At the HSEsol level, Cd4Co [I4/m] ((001) in-plane biaxial strain of +0.75%) shows a volume per atom of 18.1 A^3/atom.
According to MS2, SrSn2S3 [I4/mmm] has a volume per atom of 25.5 A^3/atom.